Calculations on the (010) NbW surface [Cmmm] (6.8 Å thick film) with r2SCAN meta-GGA yield a WF of 4.75 eV.
With TM, we obtain for a neutral As vacancy (V_{As}) (7-fold site) in HfZrTiPdNi3As4 [P1] (relative to the pure elements, supercell of 33 atoms) (remark: doubtful: it includes the strain energy of another functional's geometry) a defect formation energy of 4.13 eV.
With HSE06 hybrid DFT, we obtain for Ga on the Si site (Ga_{Si}) in X1-Lu2SiO5 (sublattice concentration 1/4) an energy of substitution of 5.84 eV.
With HSE06 hybrid DFT, we obtain for a neutral Ga vacancy (V_{Ga}) (11-fold site) in Mn3Ga4 [R-3m] (28-atom supercell, Ga-rich conditions) (remark: doubtful: it includes the strain energy of another functional's geometry) a defect formation energy of 0.61 eV.
With BEEF-vdW, we obtain for Zr3PdNiCuAl3 [P-6] a calculated E_gap of 0.00 eV.
With HSE06 hybrid DFT, we obtain for Zr2CoPd3Ge3 [Amm2] a mean atomic volume of 15.9 Å^3/atom.
With DFT-LDA, we obtain for the (11-20) Hf2WTiC4 surface [R3m] (6.3 Å thick film) an electronic density of states near the Fermi level (within about 0.2 eV) of 0.399 states/eV per atom.
With SCAN, we obtain for W on the Pt site (W_{Pt}) in Pt2Al3 [P-3m1] (sublattice concentration 1/18) an electronic density of states near the Fermi level (within about 0.4 eV) of 0.287 states/eV per atom.